Calculated properties

K₂InBiCl₆ (R3) | MN15 | calculated widest band gap in the vicinity of the Fermi level 4.657 eV | calculated energy separation between the highest filled and lowest empty states 4.657 eV
Ta3WIr4 (Pmmm), Cu substituting for Ir (next to 4 Ir and 8 Ta), 1 in 16 | r2SCAN+D3(BJ) | density of states within about 0.4 eV of the Fermi energy 0.581 states/eV per atom
wurtzite-stannite copper zinc silicon selenide | evGW0@r2SCAN | calculated widest band gap in the vicinity of the Fermi level 1.246 eV | calculated energy separation between the highest filled and lowest empty states 1.246 eV [experiment: band gap = 2.2 eV (orthorhombic, wurtzite-derived)]
CdZnS₂, (110) thin film, ~10 Å thick ({21-30} of the parent hexagonal lattice), outermost S replaced by Te | DFT (PBEsol) | ionisation energy 5.50 eV
La₈Rh₅Co (I4̄), Rh-site Ru (site 1 of 2), 1 of 10 replaced | DFT-LDA | density of states within about 0.4 eV of the Fermi energy 0.612 states/eV per atom
WMoPt₂ (P4/mmm), Pt-site Au, 1 of 16 replaced | vdW-DF2 | density of states within about 0.4 eV of the Fermi energy 0.802 states/eV per atom
La₂YSc (Cm), neutral Sc vacancy, 36-atom cell, chemical potentials of the pure elements | r2SCAN meta-GGA (remark: doubtful: it includes the strain energy of another functional's geometry) | E_form 1.12 eV
Na3TaS4 (I-42m), Nb substituting for Ta, 1 in 5 | r2SCAN+rVV10 (remark: doubtful: it includes the strain energy of another functional's geometry) | ΔE_sub 0.22 eV
Ag5Ge2O6 (P-31m), neutral Ag vacancy (10-fold site), 39-atom cell, from the pure elements | r2SCAN+D3(BJ)-ATM | E_form -0.41 eV
YIrAl4Si2 (P4/mmm), Ag substituting for Ir, 1 in 4 | DFT (PBEsol) | ΔE_sub 3.06 eV
In₃GaPSb₃(010) (Cm), 11.1 Å thick | SevenNet-l3i5 (machine-learned potential) | surface formation energy 0.37 J/m²
CaZn (R3̄m), Zn-site Al, 1 of 14 replaced | r2SCAN+rVV10 | density of states within about 0.4 eV of the Fermi energy 0.681 states/eV per atom
In₄Al₃As₇ (Imm2), As-site Ge (next to 3 Al and 1 In), 1 of 14 replaced | r2SCAN meta-GGA | ΔE_sub 1.86 eV
TiNiAl₂(001) (Cmcm), 15.6 Å thick | DFT (PBEsol) | surface formation energy 2.35 J/m²
Sr4HgPb2 (R-3m) | PET-MAD-S 1.6 (machine-learned potential) | lowest optical phonon frequency at Γ (imaginary shown as negative) 39.68 cm⁻¹
Zr2Rh2In (P4/mbm), (100) surface, 11.2 Å film | r2SCAN meta-GGA | density of states within about 0.2 eV of the Fermi energy 0.514 states/eV per atom